Computed values

When an O atom (bonded to 3 Ga at 1.86 to 1.94 Å) in amorphous gallium-zinc oxide (2:1 Ga:Zn) (defect-free, melt-quenched sample 3) is calculated with HSE06 on r2SCAN geometries (remark: such values missed their lab check; a learned potential made the glass), the quadrupole coupling C_Q of ¹⁷O is 6.59 MHz. We ran DFT (r2SCAN) on a Zn atom (neighbours O at 1.88, 1.98 and 2.01 Å; H at 1.68 Å; nearest metal Zn at 2.88 Å; 1.68 Å from the defect) at an O vacancy with two H 4.1 and 4.2 Å away (charge 0; as two H on metals; the missing O was bonded to 4 In; the metals nearest to the vacant site are In at 2.3 Å, In at 2.6 Å, In at 2.6 Å, In at 2.8 Å and Zn at 3.0 Å) in amorphous indium-zinc oxide (1:2 In:Zn) (remark: not checked against measurements; a learned potential made the glass; with the core hole its sign may differ) and found that its initial-state Zn 1s binding-energy shift (relative to its element's mean in the defect-free film) is 0.33 eV and its initial-state Zn 1s binding-energy shift (relative to the same atom without the defect) is 0.03 eV.